DFT results

crystal	system	theory	remark	ΔZPE‡ (transition state minus adsorbed state) [eV]	ZPE correction to the transition state energy, referenced to the separated reactants [eV]
hydroxylated (101) surface of α-cristobalite SiO2, 4.9 OH nm⁻², all single silanols	reaction O-AlMeCl* + O3 → O-AlCl(CH2-OOOH)* (oxidant's insertion; following O-H* + AlMe2Cl → O-AlMeCl* + CH4; the grafted Al is bonded to one O and one OH of the surface), 1.63 nm² surface cell	r²SCAN+rVV10	the saddle may be that of another motion	-0.04	0.00